Calculations on Y(CN2)F (space group P21/m) with DFT-r2SCAN yield a n(Y 4d) per atom summed over filled states of 1.2, a centre of gravity of the occupied Y 4d states with respect to the top of the valence band of -4.26 eV, a n(C 2p) per atom summed over filled states of 1.9, a centre of gravity of the occupied C 2p states with respect to the top of the valence band of -4.72 eV, a n(N 2p) per atom summed over filled states of 3.9 and a centre of gravity of the occupied N 2p states with respect to the top of the valence band of -3.21 eV.
With DFT-r2SCAN, we obtain for CoAg2Zn5 (space group No. 139) a n(Co 3d) per atom summed over filled states of 8.0, a mean energy of the filled cobalt 3d states measured from the Fermi level of -2.33 eV, a n(Ag 4d) per atom summed over filled states of 9.9, a mean energy of the filled silver 4d states measured from the Fermi level of -5.44 eV, a n(Zn 3d) per atom summed over filled states of 10 and a mean energy of the filled zinc 3d states measured from the Fermi level of -7.84 eV.
With DFT-r2SCAN, we obtain for ScTi3Sn2N2 (space group No. 156) a n(Sn 5p) per atom summed over filled states of 2.9, a mean energy of the filled tin 5p states measured from the Fermi level of -3.62 eV, a n(N 2p) per atom summed over filled states of 4.2 and a mean energy of the filled nitrogen 2p states measured from the Fermi level of -5.35 eV.
Calculations on Sc2Cr4Ge5 (space group No. 72) with DFT-r2SCAN yield a n(Ge 4p) per atom summed over filled states of 3.0 and a mean energy of the filled germanium 4p states measured from the Fermi level of -3.50 eV.
Calculations on Gd4N2Se2S (space group No. 12) with DFT-r2SCAN yield a n(Gd 5d) per atom summed over filled states of 1.7, a centre of gravity of the occupied Gd 5d states with respect to the top of the valence band of -2.29 eV, a n(Gd 4f) per atom summed over filled states of 7.1, a centre of gravity of the occupied Gd 4f states with respect to the top of the valence band of -3.64 eV, a n(N 2p) per atom summed over filled states of 4.0 and a centre of gravity of the occupied N 2p states with respect to the top of the valence band of -1.21 eV.
With DFT-r2SCAN, we obtain for RbCo2As2 (space group No. 139) a n(Rb 4p) per atom summed over filled states of 6.0, a mean energy of the filled rubidium 4p states measured from the Fermi level of -12.60 eV, a n(Co 3d) per atom summed over filled states of 8.0, a mean energy of the filled cobalt 3d states measured from the Fermi level of -2.22 eV, a n(As 4s) per atom summed over filled states of 1.7 and a mean energy of the filled arsenic 4s states measured from the Fermi level of -11.79 eV.
Calculations on YZnSn2 (space group No. 129) with DFT-r2SCAN yield a n(Y 4d) per atom summed over filled states of 2.4, a mean energy of the filled yttrium 4d states measured from the Fermi level of -2.29 eV, a n(Zn 3d) per atom summed over filled states of 10, a mean energy of the filled zinc 3d states measured from the Fermi level of -7.76 eV, a n(Sn 5s) per atom summed over filled states of 1.5 and a mean energy of the filled tin 5s states measured from the Fermi level of -7.36 eV.
Calculations on Mg13In3 (space group No. 38) with DFT-r2SCAN yield a n(In 5s) per atom summed over filled states of 1.6, a mean energy of the filled indium 5s states measured from the Fermi level of -5.42 eV, a n(In 5p) per atom summed over filled states of 3.2 and a mean energy of the filled indium 5p states measured from the Fermi level of -2.95 eV.
With DFT-r2SCAN, we obtain for YSc3Zr2N6 (space group No. 12) a n(N 2p) per atom summed over filled states of 4.2 and a mean energy of the filled nitrogen 2p states measured from the Fermi level of -4.26 eV.
With r2SCAN+rVV10, we obtain for KI4 (space group No. 1) a n(K 3p) per atom summed over filled states of 6.0, a mean energy of the filled potassium 3p states measured from the Fermi level of -13.49 eV, a n(I 5p) per atom summed over filled states of 5.2 and a mean energy of the filled iodine 5p states measured from the Fermi level of -2.08 eV.
With r2SCAN+rVV10, we obtain for C8H6N2S6 (space group P21/c) a n(C 2p) per atom summed over filled states of 2.6, a centre of gravity of the occupied C 2p states with respect to the top of the valence band of -5.83 eV, a n(H 1s) per atom summed over filled states of 0.6, a centre of gravity of the occupied H 1s states with respect to the top of the valence band of -5.63 eV, a n(N 2p) per atom summed over filled states of 3.0 and a centre of gravity of the occupied N 2p states with respect to the top of the valence band of -6.53 eV.
Calculations on Cs2NaEuF6 (space group No. 225) with DFT-r2SCAN yield a n(Cs 5p) per atom summed over filled states of 5.9, a centre of gravity of the occupied Cs 5p states with respect to the top of the valence band of -6.12 eV, a n(Eu 5d) per atom summed over filled states of 1.1, a centre of gravity of the occupied Eu 5d states with respect to the top of the valence band of -3.31 eV, a n(Eu 4f) per atom summed over filled states of 6.1 and a centre of gravity of the occupied Eu 4f states with respect to the top of the valence band of -0.62 eV.
With r2SCAN+rVV10, we obtain for Pa2IBr8 (space group No. 12) a n(Pa 6d) per atom summed over filled states of 2.5, a n(Pa 5f) per atom summed over filled states of 1.7, a centre of gravity of the occupied Pa 5f states with respect to the top of the valence band of -2.03 eV, a n(I 5p) per atom summed over filled states of 5.1, a centre of gravity of the occupied I 5p states with respect to the top of the valence band of -2.79 eV and a n(Br 4p) per atom summed over filled states of 5.1.
Calculations on CsScP2Se4S3 (space group C2) with r2SCAN+rVV10 yield a n(Cs 5p) per atom summed over filled states of 6.0, a centre of gravity of the occupied Cs 5p states with respect to the top of the valence band of -7.49 eV, a n(Sc 3d) per atom summed over filled states of 1.6, a centre of gravity of the occupied Sc 3d states with respect to the top of the valence band of -2.07 eV, a n(P 3p) per atom summed over filled states of 2.9 and a n(Se 4p) per atom summed over filled states of 4.5.
Calculations on Ca2Co12P7 (space group No. 174) with DFT-r2SCAN yield a n(Co 3d) per atom summed over filled states of 7.9, a mean energy of the filled cobalt 3d states measured from the Fermi level of -2.28 eV, a n(P 3p) per atom summed over filled states of 3.9 and a mean energy of the filled phosphorus 3p states measured from the Fermi level of -5.30 eV.
Calculations on La4GeAs2Se (space group No. 10) with r2SCAN+rVV10 yield a n(La 5d) per atom summed over filled states of 1.9, a n(La 4f) per atom summed over filled states of 0.2, a mean energy of the filled lanthanum 4f states measured from the Fermi level of -1.54 eV, a n(Ge 4s) per atom summed over filled states of 1.4, a mean energy of the filled germanium 4s states measured from the Fermi level of -7.18 eV and a n(Ge 4p) per atom summed over filled states of 3.1.
Calculations on Cu2CdI2Br2 (space group No. 3) with r2SCAN+rVV10 yield a n(Br 4p) per atom summed over filled states of 5.6 and a centre of gravity of the occupied Br 4p states with respect to the top of the valence band of -3.87 eV.
Calculations on Hf4SnS8 (space group No. 166) with DFT-r2SCAN yield a n(Hf 5d) per atom summed over filled states of 2.8, a n(Sn 5s) per atom summed over filled states of 1.9, a mean energy of the filled tin 5s states measured from the Fermi level of -6.80 eV, a n(Sn 5p) per atom summed over filled states of 1.4, a n(S 3p) per atom summed over filled states of 4.6 and a mean energy of the filled sulfur 3p states measured from the Fermi level of -4.41 eV.
With r2SCAN+U, we obtain for CsNiP3O9 (space group No. 146) a n(Cs 5p) per atom summed over filled states of 6.0, a centre of gravity of the occupied Cs 5p states with respect to the top of the valence band of -5.59 eV, a n(Ni 3d) per atom summed over filled states of 8.2, a centre of gravity of the occupied Ni 3d states with respect to the top of the valence band of -1.66 eV, a n(P 3p) per atom summed over filled states of 1.1 and a centre of gravity of the occupied P 3p states with respect to the top of the valence band of -5.86 eV.
With r2SCAN+rVV10, we obtain for EuMg2Sb2 (space group No. 164) a n(Eu 5d) per atom summed over filled states of 1.5, a n(Eu 4f) per atom summed over filled states of 7.0, a centre of gravity of the occupied Eu 4f states with respect to the top of the valence band of -0.22 eV, a n(Sb 5s) per atom summed over filled states of 1.6, a centre of gravity of the occupied Sb 5s states with respect to the top of the valence band of -9.78 eV and a n(Sb 5p) per atom summed over filled states of 4.5.
Calculations on BaTiSe3 (space group Cmc21) with r2SCAN+rVV10 yield a n(Ba 5p) per atom summed over filled states of 6.0, a mean energy of the filled barium 5p states measured from the Fermi level of -13.40 eV, a n(Ti 3d) per atom summed over filled states of 2.7, a mean energy of the filled titanium 3d states measured from the Fermi level of -2.79 eV, a n(Se 4p) per atom summed over filled states of 4.8 and a mean energy of the filled selenium 4p states measured from the Fermi level of -2.67 eV.
With DFT-r2SCAN, we obtain for Ta2Ni3Pt2 (space group No. 12) a n(Ta 5d) per atom summed over filled states of 4.0, a mean energy of the filled tantalum 5d states measured from the Fermi level of -3.50 eV, a n(Ni 3d) per atom summed over filled states of 8.8, a mean energy of the filled nickel 3d states measured from the Fermi level of -2.26 eV, a n(Pt 5d) per atom summed over filled states of 8.9 and a mean energy of the filled platinum 5d states measured from the Fermi level of -4.29 eV.
Calculations on BiGaSnO5 (space group No. 15) with DFT-r2SCAN yield a n(Ga 4p) per atom summed over filled states of 0.8, a centre of gravity of the occupied Ga 4p states with respect to the top of the valence band of -3.53 eV, a n(Sn 5s) per atom summed over filled states of 0.6, a centre of gravity of the occupied Sn 5s states with respect to the top of the valence band of -6.61 eV, a n(Sn 5p) per atom summed over filled states of 0.9 and a centre of gravity of the occupied Sn 5p states with respect to the top of the valence band of -4.04 eV.
Calculations on Ba4SnAt4 (space group No. 12) with r2SCAN+rVV10 yield a n(At 6p) per atom summed over filled states of 5.7 and a centre of gravity of the occupied At 6p states with respect to the top of the valence band of -3.93 eV.